With DFT-r2SCAN, we obtain for Pb3SeTe2 (010) in Pmmn, orthorhombic (12.7 Å film) an electron affinity of 3.4 eV.
Calculations on NiV2O6 (010) in Amm2, orthorhombic (5.3 Å film) with DFT-r2SCAN yield an electron affinity of 6.1 eV.
Calculations on Cd4HgS4Se (010) in Cm, monoclinic (6.2 Å film) with DFT-r2SCAN yield an electron affinity of 4.1 eV.
With DFT-HSE06, we obtain for the (110) surface of InGaP2 in Pmc21 (10.3 Å film) an electron affinity of 3.5 eV.
With DFT-HSE06, we obtain for an atomically thin sheet of WSTe an electron affinity of 3.5 eV.
Calculations on Bi4S5Se (010) in C2/m, monoclinic (8.1 Å film) with SCAN yield an electron affinity of 4.6 eV.
With DFT (LDA), we obtain for K2W2O7 (010) in P21/c, monoclinic (20.6 Å film) an electron affinity of 3.8 eV.
Calculations on ScInCrF6 (100) in C2, monoclinic (11.6 Å film) with r2SCAN+rVV10 yield an electron affinity of 2.9 eV.